Relaxed structures from a DFT study of a neutral As atom on P's site in clean GaP(001)-2×4 with mixed dimers

They can include metastable forms and reference structures, such as a clean host or a free molecule. Learned potentials proposed many of the starting structures, and made any amorphous part.

A slab (AsGa82H24P81), relaxed in r2SCAN+rVV10 with the first 56 atoms held:
188
Lattice="15.3776 0 0 0 15.3776 0 0 0 27.5" pbc="T T F"
H 0.835 0 6
H 3.01 0 6
H 6.854 0 6
H 8.524 0 6
H 10.698 0 6
H 14.543 0 6
H 3.01 3.844 6
H 4.679 3.844 6
H 6.854 3.844 6
H 10.698 3.844 6
H 12.368 3.844 6
H 14.543 3.844 6
H 0.835 7.689 6
H 3.01 7.689 6
H 6.854 7.689 6
H 8.524 7.689 6
H 10.698 7.689 6
H 14.543 7.689 6
H 3.01 11.533 6
H 4.679 11.533 6
H 6.854 11.533 6
H 10.698 11.533 6
H 12.368 11.533 6
H 14.543 11.533 6
P 1.922 0 6.929
P 5.767 0 6.929
P 9.611 0 6.929
P 13.455 0 6.929
P 1.922 3.844 6.929
P 5.767 3.844 6.929
P 9.611 3.844 6.929
P 13.455 3.844 6.929
P 1.922 7.689 6.929
P 5.767 7.689 6.929
P 9.611 7.689 6.929
P 13.455 7.689 6.929
P 1.922 11.533 6.929
P 5.767 11.533 6.929
P 9.611 11.533 6.929
P 13.455 11.533 6.929
Ga 1.922 1.922 8.288
Ga 5.767 1.922 8.288
Ga 9.611 1.922 8.288
Ga 13.455 1.922 8.288
Ga 1.922 5.767 8.288
Ga 5.767 5.767 8.288
Ga 9.611 5.767 8.288
Ga 13.455 5.767 8.288
Ga 1.922 9.611 8.288
Ga 5.767 9.611 8.288
Ga 9.611 9.611 8.288
Ga 13.455 9.611 8.288
Ga 1.922 13.455 8.288
Ga 5.767 13.455 8.288
Ga 9.611 13.455 8.288
Ga 13.455 13.455 8.288
P 0.018 1.944 9.646
P 3.849 1.886 9.647
P 7.706 1.949 9.641
P 11.564 1.887 9.649
P 0.018 5.742 9.644
P 7.706 5.74 9.64
P 0.018 9.633 9.646
P 3.849 9.583 9.648
P 7.706 9.638 9.641
P 11.564 9.584 9.649
P 0.018 13.431 9.644
P 7.706 13.429 9.64
P 3.851 5.799 9.651
P 11.562 5.799 9.653
P 3.852 13.488 9.652
P 11.561 13.488 9.653
Ga 7.728 0 10.978
Ga 0.081 3.844 11.017
Ga 3.849 3.839 10.977
Ga 7.77 3.847 11.019
Ga 11.607 3.839 10.978
Ga 0.039 7.686 10.992
Ga 3.891 7.695 11.045
Ga 7.728 7.687 10.977
Ga 11.649 7.695 11.044
Ga 0.081 11.533 11.017
Ga 3.854 11.534 10.985
Ga 7.77 11.534 11.019
Ga 11.602 11.534 10.985
Ga 0.039 15.375 10.992
Ga 3.896 0 11.052
Ga 11.643 0.001 11.051
P 9.67 0.004 12.334
P 5.792 3.835 12.303
P 9.704 3.836 12.339
P 9.678 7.7 12.323
P 5.8 11.532 12.313
P 9.696 11.533 12.349
P 5.827 0.004 12.369
P 1.955 3.847 12.401
P 13.542 3.847 12.367
P 1.94 7.683 12.397
P 5.819 7.699 12.359
P 13.557 7.684 12.43
P 1.956 11.535 12.4
P 13.541 11.535 12.367
P 1.941 15.373 12.397
P 13.556 15.374 12.43
Ga 5.82 1.943 13.698
Ga 9.673 1.925 13.699
Ga 5.757 5.748 13.655
Ga 9.736 5.768 13.656
Ga 5.819 9.632 13.697
Ga 9.673 9.614 13.697
Ga 5.807 13.438 13.687
Ga 9.686 13.456 13.687
Ga 1.926 1.929 13.764
Ga 13.567 1.947 13.763
Ga 13.573 5.74 13.781
Ga 1.921 5.757 13.781
Ga 1.925 9.616 13.763
Ga 13.568 9.634 13.762
Ga 1.929 13.446 13.777
Ga 13.564 13.429 13.777
P 3.883 1.942 15.043
P 7.747 1.942 15.038
P 11.61 1.941 15.043
As 7.746 5.744 15.006
P 3.883 9.631 15.042
P 11.611 9.63 15.042
P 7.747 9.663 15.035
P 7.747 13.436 14.996
P 3.871 5.739 15.064
P 11.623 5.74 15.064
P 3.886 13.429 15.059
P 11.608 13.429 15.059
P 0.058 1.938 15.24
P 0.058 9.626 15.239
P 0.058 5.754 15.263
P 0.058 13.443 15.254
Ga 3.883 0.006 16.349
Ga 7.745 15.359 16.314
Ga 11.621 0.006 16.351
Ga 11.546 3.825 16.45
Ga 3.882 7.698 16.35
Ga 7.745 7.733 16.352
Ga 11.621 7.698 16.352
Ga 3.939 11.517 16.447
Ga 11.547 11.517 16.446
Ga 7.75 11.573 16.415
Ga 3.94 3.825 16.451
Ga 7.75 3.82 16.458
Ga 0.055 0.009 16.635
Ga 0.056 7.702 16.642
Ga 0.061 3.835 16.686
Ga 0.061 11.527 16.679
P 5.814 7.656 17.644
P 9.682 7.655 17.638
P 5.822 15.334 17.63
P 9.674 15.333 17.624
P 5.869 3.863 17.83
P 9.624 3.863 17.835
P 5.878 11.563 17.81
P 9.615 11.563 17.815
P 2.08 0.037 17.967
P 13.416 0.037 17.974
P 2.098 3.812 18.029
P 13.395 3.812 18.023
P 2.083 7.73 17.973
P 13.414 7.729 17.98
P 2.095 11.505 18.022
P 13.397 11.504 18.015
Ga 3.129 5.793 18.847
Ga 12.365 5.791 18.848
Ga 3.129 13.481 18.844
Ga 12.365 13.479 18.845
Ga 3.271 1.896 18.996
Ga 12.224 1.897 18.996
Ga 3.271 9.598 18.996
Ga 12.224 9.599 18.995
Ga 5.939 1.833 19.054
Ga 9.556 1.83 19.053
Ga 5.94 9.54 19.052
Ga 9.558 9.538 19.051
Ga 5.632 5.824 19.226
Ga 9.862 5.827 19.226
Ga 5.631 13.51 19.218
Ga 9.863 13.513 19.218
Ga 7.746 14.468 20.15
Ga 7.746 6.791 20.152
P 7.748 9.126 20.548
P 7.747 1.424 20.552

A slab (AsGa82H24P81), relaxed in r2SCAN+rVV10 with the first 56 atoms held:
188
Lattice="15.3776 0 0 0 15.3776 0 0 0 27.5" pbc="T T F"
H 0.835 0 6
H 3.01 0 6
H 6.854 0 6
H 8.524 0 6
H 10.698 0 6
H 14.543 0 6
H 3.01 3.844 6
H 4.679 3.844 6
H 6.854 3.844 6
H 10.698 3.844 6
H 12.368 3.844 6
H 14.543 3.844 6
H 0.835 7.689 6
H 3.01 7.689 6
H 6.854 7.689 6
H 8.524 7.689 6
H 10.698 7.689 6
H 14.543 7.689 6
H 3.01 11.533 6
H 4.679 11.533 6
H 6.854 11.533 6
H 10.698 11.533 6
H 12.368 11.533 6
H 14.543 11.533 6
P 1.922 0 6.929
P 5.767 0 6.929
P 9.611 0 6.929
P 13.455 0 6.929
P 1.922 3.844 6.929
P 5.767 3.844 6.929
P 9.611 3.844 6.929
P 13.455 3.844 6.929
P 1.922 7.689 6.929
P 5.767 7.689 6.929
P 9.611 7.689 6.929
P 13.455 7.689 6.929
P 1.922 11.533 6.929
P 5.767 11.533 6.929
P 9.611 11.533 6.929
P 13.455 11.533 6.929
Ga 1.922 1.922 8.288
Ga 5.767 1.922 8.288
Ga 9.611 1.922 8.288
Ga 13.455 1.922 8.288
Ga 1.922 5.767 8.288
Ga 5.767 5.767 8.288
Ga 9.611 5.767 8.288
Ga 13.455 5.767 8.288
Ga 1.922 9.611 8.288
Ga 5.767 9.611 8.288
Ga 9.611 9.611 8.288
Ga 13.455 9.611 8.288
Ga 1.922 13.455 8.288
Ga 5.767 13.455 8.288
Ga 9.611 13.455 8.288
Ga 13.455 13.455 8.288
P 0.016 1.94 9.642
P 7.708 1.945 9.637
P 0.017 5.742 9.643
P 7.707 5.74 9.639
P 0.016 9.637 9.642
P 7.708 9.642 9.637
P 0.018 13.431 9.644
P 7.706 13.429 9.64
P 3.85 1.891 9.651
P 11.562 1.891 9.652
P 3.852 5.799 9.652
P 11.561 5.799 9.653
P 3.85 9.579 9.651
P 11.562 9.58 9.652
P 3.852 13.488 9.652
P 11.562 13.488 9.653
Ga 7.728 -0.001 10.978
Ga 0.076 3.839 11.01
Ga 3.853 3.845 10.984
Ga 7.775 3.84 11.012
Ga 11.601 3.844 10.985
Ga 0.034 7.691 10.985
Ga 7.732 7.693 10.97
Ga 0.081 11.534 11.017
Ga 3.854 11.533 10.985
Ga 7.77 11.535 11.019
Ga 11.602 11.533 10.985
Ga 0.039 15.374 10.993
Ga 3.896 0.001 11.052
Ga 11.644 0.002 11.051
Ga 3.895 7.688 11.051
Ga 11.643 7.691 11.051
P 9.671 0.004 12.333
P 5.808 3.835 12.303
P 9.696 3.844 12.349
P 9.67 7.692 12.332
P 5.801 11.532 12.313
P 9.697 11.533 12.349
P 5.827 0.004 12.369
P 1.948 3.839 12.392
P 13.541 3.846 12.367
P 1.932 7.691 12.387
P 5.833 7.7 12.359
P 13.556 7.684 12.43
P 1.956 11.536 12.4
P 13.542 11.535 12.367
P 1.941 15.374 12.398
P 13.557 15.374 12.431
Ga 5.823 1.943 13.698
Ga 9.671 1.925 13.696
Ga 5.857 5.749 13.654
Ga 1.876 5.757 13.749
Ga 9.692 5.767 13.687
Ga 5.823 9.632 13.697
Ga 9.672 9.613 13.694
Ga 5.809 13.438 13.685
Ga 9.687 13.456 13.687
Ga 1.925 1.929 13.767
Ga 13.567 1.946 13.764
Ga 13.558 5.74 13.779
Ga 1.924 9.618 13.764
Ga 13.567 9.634 13.763
Ga 1.931 13.446 13.778
Ga 13.567 13.429 13.778
P 3.884 1.93 15.045
P 11.609 1.941 15.041
P 7.747 1.956 15.037
P 7.761 5.747 15.001
P 3.883 9.648 15.041
P 7.748 9.647 15.035
P 11.609 9.629 15.04
P 7.747 13.436 14.996
As 3.885 5.739 15.069
P 11.607 5.74 15.06
P 3.889 13.43 15.058
P 11.61 13.429 15.058
P 0.058 1.937 15.242
P 0.058 9.626 15.24
P 0.042 5.754 15.263
P 0.06 13.443 15.257
Ga 3.884 0 16.35
Ga 11.622 0.006 16.348
Ga 7.743 7.682 16.312
Ga 11.619 7.695 16.349
Ga 7.746 15.366 16.313
Ga 11.545 3.827 16.446
Ga 7.748 3.873 16.415
Ga 3.873 7.751 16.392
Ga 3.942 11.526 16.448
Ga 11.548 11.516 16.443
Ga 7.751 11.566 16.412
Ga 3.938 3.775 16.496
Ga 0.058 0.01 16.64
Ga 0.056 7.703 16.643
Ga 0.062 3.834 16.688
Ga 0.064 11.527 16.683
P 9.671 7.646 17.621
P 5.828 7.66 17.64
P 5.825 15.335 17.63
P 9.675 15.333 17.62
P 5.889 3.865 17.83
P 9.612 3.871 17.815
P 5.882 11.565 17.81
P 9.616 11.561 17.81
P 2.086 0.037 17.97
P 13.416 0.037 17.975
P 13.393 3.814 18.019
P 2.068 7.742 18.003
P 13.412 7.726 17.976
P 2.101 11.506 18.025
P 13.397 11.503 18.016
P 2.084 3.803 18.059
Ga 3.128 5.794 18.84
Ga 12.359 5.79 18.846
Ga 3.133 13.482 18.847
Ga 12.365 13.478 18.843
Ga 9.554 1.837 19.039
Ga 3.279 1.893 19.007
Ga 12.219 1.902 18.981
Ga 5.965 9.542 19.047
Ga 9.557 9.53 19.038
Ga 3.281 9.602 19.006
Ga 12.22 9.593 18.98
Ga 5.962 1.836 19.051
Ga 5.63 5.828 19.221
Ga 9.857 5.826 19.216
Ga 5.637 13.512 19.22
Ga 9.864 13.511 19.213
Ga 7.746 6.794 20.15
Ga 7.753 14.468 20.149
P 7.761 1.423 20.553
P 7.763 9.13 20.553

A slab (AsGa82H24P81), relaxed in r2SCAN+rVV10 with the first 56 atoms held:
188
Lattice="15.3776 0 0 0 15.3776 0 0 0 27.5" pbc="T T F"
H 0.835 0 6
H 3.01 0 6
H 6.854 0 6
H 8.524 0 6
H 10.698 0 6
H 14.543 0 6
H 3.01 3.844 6
H 4.679 3.844 6
H 6.854 3.844 6
H 10.698 3.844 6
H 12.368 3.844 6
H 14.543 3.844 6
H 0.835 7.689 6
H 3.01 7.689 6
H 6.854 7.689 6
H 8.524 7.689 6
H 10.698 7.689 6
H 14.543 7.689 6
H 3.01 11.533 6
H 4.679 11.533 6
H 6.854 11.533 6
H 10.698 11.533 6
H 12.368 11.533 6
H 14.543 11.533 6
P 1.922 0 6.929
P 5.767 0 6.929
P 9.611 0 6.929
P 13.455 0 6.929
P 1.922 3.844 6.929
P 5.767 3.844 6.929
P 9.611 3.844 6.929
P 13.455 3.844 6.929
P 1.922 7.689 6.929
P 5.767 7.689 6.929
P 9.611 7.689 6.929
P 13.455 7.689 6.929
P 1.922 11.533 6.929
P 5.767 11.533 6.929
P 9.611 11.533 6.929
P 13.455 11.533 6.929
Ga 1.922 1.922 8.288
Ga 5.767 1.922 8.288
Ga 9.611 1.922 8.288
Ga 13.455 1.922 8.288
Ga 1.922 5.767 8.288
Ga 5.767 5.767 8.288
Ga 9.611 5.767 8.288
Ga 13.455 5.767 8.288
Ga 1.922 9.611 8.288
Ga 5.767 9.611 8.288
Ga 9.611 9.611 8.288
Ga 13.455 9.611 8.288
Ga 1.922 13.455 8.288
Ga 5.767 13.455 8.288
Ga 9.611 13.455 8.288
Ga 13.455 13.455 8.288
P 0.018 1.944 9.646
P 3.852 1.887 9.648
P 7.706 1.949 9.641
P 11.561 1.888 9.649
P 0.018 5.742 9.643
P 7.706 5.74 9.64
P 0.018 9.633 9.646
P 3.852 9.582 9.648
P 7.706 9.638 9.64
P 11.561 9.583 9.649
P 0.018 13.431 9.644
P 7.706 13.429 9.64
P 3.852 5.799 9.651
P 11.561 5.799 9.652
P 3.852 13.488 9.652
P 11.562 13.488 9.653
Ga 7.728 0 10.977
Ga 0.081 3.845 11.016
Ga 3.859 3.839 10.978
Ga 7.77 3.845 11.019
Ga 11.597 3.84 10.978
Ga 0.039 7.685 10.991
Ga 3.901 7.694 11.045
Ga 7.728 7.688 10.977
Ga 11.639 7.695 11.044
Ga 0.081 11.533 11.017
Ga 3.854 11.533 10.985
Ga 7.77 11.534 11.018
Ga 11.602 11.534 10.985
Ga 0.039 15.375 10.993
Ga 3.896 0.001 11.052
Ga 11.643 0.001 11.051
P 9.671 0.004 12.333
P 5.801 3.844 12.313
P 9.696 3.845 12.349
P 9.67 7.692 12.333
P 5.8 11.531 12.313
P 9.697 11.532 12.348
P 5.826 0.004 12.368
P 1.963 3.838 12.391
P 13.534 3.838 12.357
P 1.947 7.692 12.387
P 5.827 7.691 12.368
P 13.55 7.692 12.421
P 1.956 11.534 12.401
P 13.542 11.535 12.368
P 1.94 15.373 12.398
P 13.556 15.374 12.431
Ga 5.822 1.944 13.695
Ga 9.671 1.926 13.695
Ga 5.814 5.749 13.688
Ga 13.52 5.739 13.745
Ga 1.973 5.757 13.746
Ga 9.679 5.768 13.689
Ga 5.822 9.631 13.694
Ga 9.671 9.612 13.695
Ga 5.807 13.438 13.684
Ga 9.687 13.456 13.684
Ga 1.927 1.928 13.767
Ga 13.566 1.946 13.767
Ga 1.927 9.617 13.766
Ga 13.566 9.635 13.766
Ga 1.929 13.446 13.778
Ga 13.565 13.429 13.778
P 3.885 1.942 15.043
P 11.608 1.941 15.043
P 7.747 1.957 15.035
P 7.747 5.747 15
P 3.885 9.631 15.042
P 7.747 9.645 15.034
P 11.609 9.63 15.042
P 7.747 13.436 14.991
P 3.899 5.74 15.063
P 11.595 5.741 15.062
P 3.886 13.429 15.058
P 11.608 13.429 15.058
P 0.058 1.924 15.244
P 0.058 9.64 15.243
As 0.058 5.754 15.276
P 0.058 13.443 15.258
Ga 3.883 0.006 16.348
Ga 11.62 0.006 16.349
Ga 7.745 7.68 16.313
Ga 7.745 15.366 16.306
Ga 11.546 3.826 16.449
Ga 7.75 3.874 16.414
Ga 3.882 7.697 16.351
Ga 11.621 7.697 16.352
Ga 3.941 11.518 16.446
Ga 11.545 11.518 16.445
Ga 7.75 11.566 16.407
Ga 3.941 3.826 16.45
Ga 0.056 0.003 16.641
Ga 0.061 3.782 16.735
Ga 0.055 7.755 16.689
Ga 0.061 11.534 16.685
P 5.823 7.649 17.629
P 9.673 7.649 17.623
P 5.826 15.334 17.623
P 9.67 15.334 17.617
P 5.88 3.872 17.811
P 9.613 3.872 17.816
P 5.882 11.564 17.804
P 9.61 11.564 17.809
P 2.085 0.038 17.972
P 13.411 0.037 17.979
P 2.109 3.801 18.046
P 13.383 3.801 18.039
P 2.094 7.74 17.99
P 13.402 7.739 17.997
P 2.1 11.504 18.027
P 13.392 11.504 18.02
Ga 3.135 13.481 18.844
Ga 12.359 13.479 18.845
Ga 3.134 5.792 18.854
Ga 12.36 5.79 18.854
Ga 5.947 1.839 19.04
Ga 9.548 1.836 19.039
Ga 3.291 1.891 18.994
Ga 12.204 1.892 18.994
Ga 5.948 9.538 19.039
Ga 9.549 9.535 19.039
Ga 3.291 9.601 18.994
Ga 12.205 9.603 18.993
Ga 5.637 5.824 19.216
Ga 9.856 5.827 19.215
Ga 5.636 13.511 19.213
Ga 9.858 13.514 19.212
Ga 7.746 6.793 20.147
Ga 7.746 14.475 20.144
P 7.748 1.432 20.544
P 7.748 9.129 20.543

A slab (AsGa82H24P81), relaxed in r2SCAN+rVV10 with the first 56 atoms held:
188
Lattice="15.3776 0 0 0 15.3776 0 0 0 27.5" pbc="T T F"
H 0.835 0 6
H 3.01 0 6
H 6.854 0 6
H 8.524 0 6
H 10.698 0 6
H 14.543 0 6
H 3.01 3.844 6
H 4.679 3.844 6
H 6.854 3.844 6
H 10.698 3.844 6
H 12.368 3.844 6
H 14.543 3.844 6
H 0.835 7.689 6
H 3.01 7.689 6
H 6.854 7.689 6
H 8.524 7.689 6
H 10.698 7.689 6
H 14.543 7.689 6
H 3.01 11.533 6
H 4.679 11.533 6
H 6.854 11.533 6
H 10.698 11.533 6
H 12.368 11.533 6
H 14.543 11.533 6
P 1.922 0 6.929
P 5.767 0 6.929
P 9.611 0 6.929
P 13.455 0 6.929
P 1.922 3.844 6.929
P 5.767 3.844 6.929
P 9.611 3.844 6.929
P 13.455 3.844 6.929
P 1.922 7.689 6.929
P 5.767 7.689 6.929
P 9.611 7.689 6.929
P 13.455 7.689 6.929
P 1.922 11.533 6.929
P 5.767 11.533 6.929
P 9.611 11.533 6.929
P 13.455 11.533 6.929
Ga 1.922 1.922 8.288
Ga 5.767 1.922 8.288
Ga 9.611 1.922 8.288
Ga 13.455 1.922 8.288
Ga 1.922 5.767 8.288
Ga 5.767 5.767 8.288
Ga 9.611 5.767 8.288
Ga 13.455 5.767 8.288
Ga 1.922 9.611 8.288
Ga 5.767 9.611 8.288
Ga 9.611 9.611 8.288
Ga 13.455 9.611 8.288
Ga 1.922 13.455 8.288
Ga 5.767 13.455 8.288
Ga 9.611 13.455 8.288
Ga 13.455 13.455 8.288
P 0.018 1.944 9.646
P 7.706 1.949 9.642
P 0.017 5.743 9.645
P 7.71 5.733 9.635
P 3.847 5.792 9.647
P 0.017 9.632 9.647
P 3.846 9.586 9.646
P 7.71 9.645 9.636
P 0.018 13.431 9.644
P 7.706 13.429 9.641
P 3.851 1.89 9.652
P 11.562 1.891 9.653
P 11.562 5.8 9.654
P 11.563 9.579 9.653
P 3.852 13.488 9.653
P 11.561 13.488 9.654
Ga 7.774 7.688 10.949
Ga 7.728 -0.001 10.979
Ga 0.08 3.845 11.017
Ga 3.853 3.842 10.988
Ga 7.771 3.843 11.023
Ga 11.602 3.845 10.986
Ga 0.03 7.686 10.995
Ga 3.85 7.69 11.027
Ga 0.08 11.533 11.017
Ga 3.853 11.535 10.988
Ga 7.771 11.536 11.023
Ga 11.602 11.533 10.986
Ga 0.039 15.375 10.993
Ga 3.896 0.001 11.053
Ga 11.643 0.002 11.052
Ga 11.651 7.69 11.054
P 9.67 0.004 12.335
P 5.801 3.827 12.317
P 9.684 7.693 12.337
P 5.801 11.548 12.317
P 5.827 0.003 12.371
P 1.955 3.845 12.403
P 9.697 3.842 12.351
P 13.541 3.846 12.369
P 1.925 7.684 12.402
As 5.829 7.692 12.384
P 13.556 7.685 12.437
P 1.955 11.536 12.403
P 9.697 11.534 12.351
P 13.541 11.535 12.369
P 1.94 15.373 12.399
P 13.556 15.374 12.432
Ga 5.822 1.934 13.701
Ga 9.671 1.923 13.699
Ga 5.806 5.693 13.73
Ga 9.686 5.765 13.689
Ga 9.671 9.616 13.698
Ga 5.821 9.687 13.74
Ga 5.808 13.446 13.692
Ga 9.686 13.457 13.69
Ga 1.926 1.927 13.767
Ga 13.567 1.946 13.766
Ga 13.565 5.739 13.781
Ga 1.927 5.754 13.781
Ga 1.924 9.62 13.767
Ga 13.567 9.637 13.767
Ga 1.929 13.447 13.781
Ga 13.565 13.429 13.78
P 3.883 1.941 15.047
P 11.61 1.941 15.044
P 7.748 1.955 15.042
P 7.756 5.736 15.014
P 11.609 9.632 15.045
P 7.748 13.437 15.001
P 3.875 5.729 15.078
P 11.608 5.739 15.062
P 3.874 9.642 15.06
P 7.757 9.657 15.055
P 3.885 13.43 15.064
P 11.608 13.43 15.061
P 0.058 1.938 15.242
P 0.057 9.628 15.244
P 0.058 5.753 15.262
P 0.058 13.443 15.26
Ga 7.744 7.678 16.315
Ga 7.747 15.367 16.318
Ga 3.881 0.006 16.353
Ga 11.622 0.006 16.352
Ga 11.547 3.827 16.45
Ga 7.757 3.868 16.427
Ga 3.882 7.695 16.352
Ga 11.621 7.695 16.35
Ga 11.546 11.519 16.45
Ga 7.757 11.574 16.427
Ga 3.931 3.82 16.463
Ga 3.931 11.525 16.462
Ga 0.057 0.011 16.64
Ga 0.056 7.7 16.641
Ga 0.061 3.836 16.688
Ga 0.061 11.527 16.688
P 5.823 7.646 17.629
P 9.674 7.646 17.623
P 5.824 15.334 17.63
P 9.676 15.334 17.626
P 5.879 3.872 17.814
P 9.619 3.871 17.825
P 5.879 11.566 17.814
P 9.619 11.569 17.825
P 2.082 0.039 17.974
P 13.416 0.038 17.978
P 2.091 3.81 18.042
P 13.395 3.814 18.022
P 2.082 7.728 17.973
P 13.414 7.727 17.977
P 2.091 11.509 18.041
P 13.395 11.504 18.021
Ga 3.13 5.792 18.849
Ga 12.364 5.791 18.848
Ga 3.13 13.485 18.856
Ga 12.367 13.481 18.852
Ga 5.948 1.842 19.042
Ga 9.553 1.838 19.044
Ga 3.277 1.9 18.994
Ga 12.221 1.902 18.99
Ga 5.947 9.534 19.038
Ga 9.551 9.53 19.038
Ga 3.277 9.592 18.988
Ga 12.219 9.592 18.985
Ga 5.633 5.823 19.219
Ga 9.862 5.828 19.221
Ga 5.635 13.514 19.223
Ga 9.866 13.519 19.228
Ga 7.746 6.789 20.147
Ga 7.748 14.477 20.152
P 7.749 1.435 20.547
P 7.748 9.124 20.542

A slab (AsGa82H24P81), relaxed in r2SCAN+rVV10 with the first 56 atoms held:
188
Lattice="15.3776 0 0 0 15.3776 0 0 0 27.5" pbc="T T F"
H 0.835 0 6
H 3.01 0 6
H 6.854 0 6
H 8.524 0 6
H 10.698 0 6
H 14.543 0 6
H 3.01 3.844 6
H 4.679 3.844 6
H 6.854 3.844 6
H 10.698 3.844 6
H 12.368 3.844 6
H 14.543 3.844 6
H 0.835 7.689 6
H 3.01 7.689 6
H 6.854 7.689 6
H 8.524 7.689 6
H 10.698 7.689 6
H 14.543 7.689 6
H 3.01 11.533 6
H 4.679 11.533 6
H 6.854 11.533 6
H 10.698 11.533 6
H 12.368 11.533 6
H 14.543 11.533 6
P 1.922 0 6.929
P 5.767 0 6.929
P 9.611 0 6.929
P 13.455 0 6.929
P 1.922 3.844 6.929
P 5.767 3.844 6.929
P 9.611 3.844 6.929
P 13.455 3.844 6.929
P 1.922 7.689 6.929
P 5.767 7.689 6.929
P 9.611 7.689 6.929
P 13.455 7.689 6.929
P 1.922 11.533 6.929
P 5.767 11.533 6.929
P 9.611 11.533 6.929
P 13.455 11.533 6.929
Ga 1.922 1.922 8.288
Ga 5.767 1.922 8.288
Ga 9.611 1.922 8.288
Ga 13.455 1.922 8.288
Ga 1.922 5.767 8.288
Ga 5.767 5.767 8.288
Ga 9.611 5.767 8.288
Ga 13.455 5.767 8.288
Ga 1.922 9.611 8.288
Ga 5.767 9.611 8.288
Ga 9.611 9.611 8.288
Ga 13.455 9.611 8.288
Ga 1.922 13.455 8.288
Ga 5.767 13.455 8.288
Ga 9.611 13.455 8.288
Ga 13.455 13.455 8.288
P 0.018 1.944 9.647
P 7.706 1.948 9.641
P 0.013 5.734 9.637
P 7.707 5.741 9.641
P 3.857 5.792 9.647
P 0.013 9.642 9.639
P 3.855 9.586 9.645
P 7.707 9.636 9.642
P 0.018 13.431 9.644
P 7.706 13.429 9.641
P 3.85 1.89 9.652
P 11.563 1.891 9.653
P 11.561 5.8 9.654
P 11.562 9.579 9.653
P 3.852 13.488 9.653
P 11.562 13.488 9.654
Ga 7.728 -0.001 10.979
Ga 0.08 3.843 11.021
Ga 3.856 3.842 10.989
Ga 7.771 3.845 11.019
Ga 11.602 3.845 10.986
Ga 3.945 7.69 11.023
Ga 7.737 7.688 10.981
Ga 15.369 7.686 10.961
Ga 0.08 11.536 11.021
Ga 3.856 11.535 10.988
Ga 7.771 11.533 11.019
Ga 11.601 11.533 10.986
Ga 0.039 15.375 10.994
Ga 3.897 0.001 11.053
Ga 11.643 0.002 11.052
Ga 11.635 7.691 11.054
P 9.671 0.003 12.335
P 5.801 3.841 12.315
P 9.671 7.692 12.34
P 5.801 11.533 12.315
P 5.826 0.003 12.37
P 1.956 3.831 12.405
P 9.697 3.843 12.35
P 13.541 3.846 12.369
As 1.939 7.684 12.407
P 5.843 7.692 12.374
P 13.543 7.685 12.433
P 9.697 11.532 12.35
P 13.541 11.537 12.369
P 1.956 11.552 12.404
P 1.941 15.373 12.398
P 13.557 15.374 12.432
Ga 5.822 1.941 13.699
Ga 9.671 1.924 13.698
Ga 5.808 5.745 13.689
Ga 9.685 5.765 13.69
Ga 5.822 9.634 13.698
Ga 9.671 9.615 13.7
Ga 5.808 13.438 13.689
Ga 9.685 13.456 13.688
Ga 1.926 1.92 13.769
Ga 13.568 1.945 13.767
Ga 1.926 5.704 13.823
Ga 13.565 5.738 13.781
Ga 13.567 9.637 13.766
Ga 1.923 9.67 13.807
Ga 13.566 13.431 13.782
Ga 1.929 13.455 13.784
P 3.885 1.941 15.046
P 11.61 1.941 15.044
P 7.747 1.957 15.038
P 7.746 5.745 14.998
P 7.746 9.648 15.039
P 11.61 9.631 15.045
P 7.747 13.435 14.997
P 3.895 5.73 15.076
P 11.608 5.739 15.062
P 3.892 9.64 15.058
P 3.887 13.429 15.064
P 11.608 13.43 15.061
P 0.057 1.937 15.245
P 0.048 5.745 15.278
P 0.047 9.637 15.259
P 0.058 13.445 15.263
Ga 7.745 7.678 16.31
Ga 7.745 15.367 16.312
Ga 3.885 0.006 16.353
Ga 11.621 0.006 16.352
Ga 7.751 3.875 16.416
Ga 3.881 7.695 16.352
Ga 11.622 7.695 16.351
Ga 7.751 11.568 16.416
Ga 3.948 3.821 16.461
Ga 11.547 3.826 16.451
Ga 3.948 11.523 16.461
Ga 11.548 11.518 16.451
Ga 0.054 0.012 16.645
Ga 0.057 7.701 16.648
Ga 0.054 3.829 16.698
Ga 0.055 11.534 16.698
P 5.825 7.647 17.628
P 9.672 7.646 17.62
P 5.826 15.334 17.631
P 9.672 15.335 17.622
P 5.887 3.87 17.819
P 9.613 3.872 17.816
P 5.886 11.568 17.82
P 9.614 11.563 17.816
P 2.085 0.041 17.974
P 13.411 0.04 17.981
P 2.099 3.811 18.032
P 13.39 3.809 18.03
P 2.085 7.73 17.975
P 13.412 7.729 17.98
P 2.099 11.506 18.032
P 13.39 11.507 18.029
Ga 3.133 5.791 18.847
Ga 12.358 5.791 18.85
Ga 3.134 13.484 18.852
Ga 12.355 13.483 18.854
Ga 5.947 1.84 19.046
Ga 9.552 1.838 19.042
Ga 3.278 1.901 18.999
Ga 12.215 1.901 19
Ga 5.947 9.532 19.04
Ga 9.553 9.528 19.038
Ga 3.278 9.593 18.997
Ga 12.217 9.592 18.994
Ga 5.635 5.823 19.218
Ga 9.856 5.826 19.215
Ga 5.635 13.515 19.226
Ga 9.855 13.516 19.218
Ga 7.745 6.793 20.145
Ga 7.746 14.482 20.15
P 7.751 1.436 20.549
P 7.75 9.126 20.543
